Calculated properties

Task: estimate the ωB97M-V/SMD//B3LYP-D4 result for the fourth intermediate in the aqueous cleavage of the Si-Si bond of SiH2(OH)-Si(OH)3 (a cluster model of silicon) by HF2⁻ (3 further explicit waters, etchant at 1 mol/L, associative path; at this point: with the bond broken and a new group on the center).
Answer: charge of the central Si in Knizia's intrinsic atomic orbital scheme 1.44 e and q_IAO(leaving Si) 0.84 e

Task: estimate the ωB97M-V//ωB97X-D3(BJ) result for the product complex of the gas-phase reaction Hf(MeCp)2(CH3)2 + HOSiH2OSiH2OH → Hf(OSiH2OSiH2OH)(MeCp)(CH3)2 + MeCpH (singlet; second reactant: a molecular model of a pair of neighbouring silanols; surface modeled: silica; MeCpH: 1-methylcyclopentadiene) (remark: not checked against measurements).
Answer: H_rel (298 K, separated reactants as zero) -58.6 kJ mol⁻¹

Task: estimate the ωB97M-V//ωB97X-D3(BJ) result for the gas-phase dissociative ionization e⁻ + Ti(NMe2)2(OH)2 → Ti(NMe2)2(OH)⁺ + OH + 2 e⁻ (remark: not checked against measurements).
Answer: thermodynamic threshold energy at 0 K 10.83 eV

Q: What does vdW-DF2 give for ZnEt2 on the adsorbate-free Pt(111) surface (coverage 0.94 per nm², reacted: split into ZnC2H5 (on Pt) and C2H5 (on Pt), 1 Zn-C bond opened)?
A: The shortest C_ads–Pt_surf bond distance is 2.13 Å.

Q: What does RPBE//r2SCAN+rVV10 give for the reaction O-Si(OEt)3* + H2O → O-Si(OH)(OEt)2* + EtOH (co-reactant's ligand exchange; following O-H* + Si(OEt)4 → O-Si(OEt)3* + EtOH; the grafted Si is bonded to one O of the surface) on α-cristobalite SiO2(101) with 4.9 single silanols per nm² (1.63 nm² cell) (remark: r2SCAN+rVV10 missed its lab check on barriers; a higher saddle may lie on the way; the saddle covers only part of the step)?
A: The activation barrier from the adsorbed state is 1.65 eV, the saddle-point energy relative to the separated reactants is 1.27 eV and the reverse activation barrier measured from the adsorbed final state is 0.93 eV.

Q: What does RPBE//r2SCAN+rVV10 give for the reaction SiH2* → SiH* + H* (decomposition of an adsorbed fragment; the group's H moves to a surface Si atom that is two bonds from its site) bridging the two atoms of one dimer (Si and Si) on otherwise clean (2×1)-Si(001) with a lone P atom right below the active site (surface cell area 2.36 nm²) (remark: r2SCAN+rVV10 missed its lab check on barriers)?
A: The ΔE‡ is 0.64 eV and the reverse activation energy is 0.84 eV.

Task: estimate the B3LYP-D4/C-PCM with no outer waters result for aqueous [VO2(H2O)4]⁺ (distorted octahedral, singlet).
Answer: d(V–O_oxo) 1.603 Å, length of the shortest V–OH₂ bond 2.057 Å and maximum V–O(water) bond length 2.256 Å

Task: estimate the r2SCAN+rVV10 result for HF-covered Si(100), 5.1 molecules/nm² adsorbed on the clean p(2×2) buckled-dimer reconstruction (surface unit cell of 1.18 nm²) (remark: a rebuilt layer, which a real surface needn't reach).
Answer: mean net atomic charge (Bader) of added H with 1 Si neighbors -0.65 e and average H–Si bond length of added H bonded to 1 Si 1.486 Å

Q: What does ωB97M-V/C-PCM//B3LYP-D4 give for the aqueous cleavage of the Si-F bond of SiH(SiH3)2-F (a cluster model of silicon after a halogen's etch) by water (helped by HF) (3 further explicit waters, etchant at 1 mol/L, direct path with no adduct) (remark: this method missed its lab check)?
A: The Gibbs free energy of association of the separated reactants into the reactant complex at 25 °C is 33.3 kJ mol⁻¹, the Gibbs free energy of the transition state (Si–O formation, Si–F cleavage, 5 H transfers) relative to the separated reactants at 25 °C is 78.7 kJ mol⁻¹ and the free energy of the product complex with respect to the isolated reactants at 25 °C is 62.1 kJ mol⁻¹.

Q: What does HSE06 (relaxed in HSE06) give for F on O's site in amorphous In-Ga-Zn oxide (In:Ga:Zn = 3:2:1) (at an O site originally bonded to Ga at 1.86 Å, Ga at 1.95 Å, In at 2.15 Å) (remark: a learned potential made the glass; not checked against measurements; one site in one model; includes a lasting rearrangement of the glass)?
A: The charge-state transition level (+1/-1) under the CBM is -0.89 eV.

Task: estimate the HSE06 on r2SCAN geometries result for a Ga atom (bonded to 4 O; 3.39 Å from the defect) at interstitial H (charge -1; as H on metal; nearest metals Ga at 1.6 Å, Zn at 2.4 Å, Zn at 2.4 Å, Zn at 2.8 Å and In at 3.0 Å) in InGaZnO4 in a low-density amorphous state at 5.24 g/cm³ (remark: such values missed their lab check; a learned potential made the glass; usually not the lowest form at this charge).
Answer: ⁷¹Ga C_Q 9.1 MHz

Task: estimate the ωB97X-D3(BJ) result for gaseous Zr(NMe2)4 (name: tetrakis(dimethylamido)zirconium (TDMAZ)).
Answer: Hirshfeld charge of the zirconium atom 0.67 e and Hirshfeld charge per dimethylamido ligand -0.17 e